Simulation summary

- an extra Cl atom in amorphous Ta4N, in one cell, at the highest saddle of the easiest endless path, with nearby atoms Ta 2.26, Ta 2.26, Ta 2.40, Ta 2.44 Å away, without zero-point energy: RPBE on rescaled r²SCAN geometries (remark: not checked against measurements; a most stable site has a host atom moved to another place, and a lower one may have been missed; for H in metallic glasses such barriers are mostly above the measured ones; a learned potential made the glass) activation energy of the diffusion coefficient 2.48 eV
- excess bromine atom in a-Ti37Al27C36, in one cell, at the highest saddle of the easiest endless path, with nearby atoms Al 2.44, Al 2.53, Ti 2.55, Ti 2.56, Ti 2.86, Ti 3.25 Å away, without zero-point energy: RPBE on rescaled r²SCAN geometries (remark: not checked against measurements; a site's energy may be too low, if the glass itself settled; a most stable site has a host atom moved to another place, and a lower one may have been missed; the chain of hops may not join up in DFT; for H in metallic glasses such barriers are mostly above the measured ones; a learned potential made the glass) activation energy of the diffusion coefficient 2.25 eV
- excess nitrogen atom in a-Ru72B28, one cell, TS of the lowest-barrier percolation pathway, neighbors B–1.57 Å, Ru–2.01/2.01/2.02/2.04/2.49 Å, ZPE neglected: r2SCAN (remark: not checked against measurements; a most stable site has a host atom moved to another place, and a lower one may have been missed; an unconverged hop may be higher; for H in metallic glasses such barriers are mostly above the measured ones; a learned potential made the glass) activation energy of the diffusion coefficient 1.57 eV
- an extra Br atom in amorphous TaN, in one cell, at the highest saddle of the easiest endless path, with nearby atoms Ta 2.48, N 2.55, Ta 2.56, Ta 2.68, Ta 2.77, Ta 2.79, Ta 2.79, Ta 3.07 Å away, without zero-point energy: r2SCAN (remark: not checked against measurements; a cell of the glass isn't fully settled; the settled glass's own saddles weren't calculated, which makes the barrier unsure; a most stable site has a host atom moved to another place, and a lower one may have been missed; for H in metallic glasses such barriers are mostly above the measured ones; a learned potential made the glass) activation energy of the diffusion coefficient 4.18 eV